- a-In-Ga-O (cation ratio In:Ga = 1:2), O atom (of a hydroxyl; neighbours Ga at 1.95 Å (which has 5 O), In at 2.21 Å (5 O); H at 0.985 Å; 0.98 Å from the defect) at interstitial H (charge -1; as a hydroxyl; nearest metals Ga at 2.4 Å, Ga at 2.6 Å, In at 2.6 Å, Ga at 2.7 Å and In at 3.0 Å): HSE06 ΔSCF on r2SCAN geometries (remark: a learned potential made the glass; metals trap two of the electrons, and in HSE06 such forms are almost never as stable as charge +1; without the cell's charged background, about 0.2 eV higher per unit of positive charge) core-level O 1s binding-energy shift (relative to its element's mean in the defect-free film) 0.65 eV
- clean Ir(111), band of the symmetric C-H stretch of CH2 bonded to two C (2 modes per cell) at the reacting site after the step Ru(EtCp)2 → C14H17Ru* + H* (Ru(EtCp)2 dissociates at a C-H bond of an ethyl's CH3), 1.0 nm² surface cell: r2SCAN+rVV10 (remark: not checked against measurements; the product may have lower forms) infrared intensity (per cell, field normal to the surface) 5.1 km/mol
- clean Ru(0001), band of the bend of CH bonded to two C and Ru (the 6th highest in wavenumber of 6 such; 3 modes per cell) at the reacting site before the step C5H5* → C5H4* + H* (earlier: Cp is adsorbed alone), 1.0 nm² surface cell: r2SCAN+rVV10 (remark: such values missed their lab check in r2SCAN+rVV10) harmonic wavenumber of the band's lowest mode 739 cm-1, harmonic wavenumber of the band's highest mode 766 cm-1
- dissociation of Co(CO)3(NO)* into Co(CO)2(NO)* and CO* on the Si-terminated CoSi2(111) slab precovered by CO at 3.6 per nm², supercell area of 1.12 nm²: r2SCAN+rVV10//rev-vdW-DF2 (remark: the same calculation in rev-vdW-DF2 missed its lab check on clean surfaces' barriers) activation barrier from the adsorbed reactant 0.63 eV